Calculations on a C–Ti defect pair (C_O–Ti_In) in bixbyite indium oxide (Ia-3) (charge +2, spin 1/2, on the In site with 6 O at a mean 2.19 Å, about C1 symmetry, nucleus: In with 5 O at 2.13 to 2.22 Å and 1 C at 2.46 Å, 2.46 Å from the atom with the most spin) with PBEsol on HSE06 geometries (remark: the isotropic part lacks core polarization) yield a Fermi contact hyperfine parameter a of ¹¹⁵In of 333 MHz and an axial component of the ¹¹⁵In hyperfine tensor, (A∥ − a_iso)/2 of 25.8 MHz.
Calculations on the product complex of the gas-phase protolysis Rh(hfac)(CO)2 + CH3CH(CH3)OH → Rh(CH3CH(CH3)O)(CO)2 + Hhfac (singlet; Hhfac: hexafluoroacetylacetone (enol), hfac: hexafluoroacetylacetonate) with PW6B95-D3(BJ)//ωB97X-D3(BJ) (remark: not checked against measurements) yield a ΔH(298 K) relative to separated reactants of 103.4 kJ/mol.
With harmonic transition-state theory on RPBE//rev-vdW-DF2, we obtain for the reaction Al(C2H5)3* → Al(C2H5)2* + C2H5* on Al-terminated θ-CuAl2(001) precovered with 3.3 (Cp) per nm² (1.83 nm² of surface per periodic cell) (remark: the surface itself rearranges; the layer rearranges into a higher form than its reference, and a lower one may exist; the search may have missed a lower arrangement of the layer; the barrier may be far too high, as the top wasn't joined to the reactant; getting through the layer probably has a higher barrier; no saddle, as the path falls straight to the products; may be too fast, as any rise to the separated fragments isn't counted; the reactant is unbound in this method, so this means little) a log10 of the forward rate coefficient in s⁻¹ at 200 °C of -16.0, a log10 of the forward rate coefficient in s⁻¹ at 300 °C of -11.4 and a log10 of the forward rate coefficient in s⁻¹ at 400 °C of -8.1.
With PBEsol on HSE06 geometries, we obtain for Mn on Ga's site in zinc-blende GaAs (F-43m) (charge 0, spin 2, about C3v symmetry, nucleus: As with 4 Ga at 2.45 to 2.46 Å, 6.2 Å from the atom with the most spin, mean of 3 alike) (remark: the isotropic part lacks core polarization; in a test radical the isotropic part was over 25% off the all-electron value) an isotropic part of the ⁷⁵As hyperfine interaction of 4.54 MHz and a ⁷⁵As anisotropic HFCC (A∥ − A_iso)/2 of -1.54 MHz.